With r2SCAN on r2SCAN+rVV10 geometries, we obtain for one Kr atom in non-crystalline GeS2 (min.-energy site, 1 cell, d(center–nearest atom) = 3.7 Å in pristine glass, min. contact d(Kr···S) = 3.71 Å) (remark: not checked against measurements; a learned potential made the glass) a solution energy (relative to the free gas, negative if bound) of -0.11 eV.

Calculations on one B atom captured by the Nb monovacancy in NbC in Fm-3m (3 C around B, vacancy creation plus B insertion, α-boron and elemental Nb reservoirs) with RPBE on rescaled r2SCAN geometries (remark: not checked against measurements; the defect's cell may have distorted, which slightly raises its energy) yield an energy of solution ΔE_sol (ZPE not included) of 4.32 eV.